Compound & Space group & Theory & Remark & Result & measured \\
\hline
Ga4P3As & R-3m, rhombohedral & HSE12s & - & calculated E_g 0.00 eV & GaP0.75As0.25 (alloy, F-43m): band gap 2.12 eV (300 K, indirect, single-crystal epitaxial film, optical measurement) \\
Rb2NaInF6 & I4/m & DFT-PBEsol & doubtful & directionally averaged hole effective mass (harmonic mean) 3.647 m_e & - \\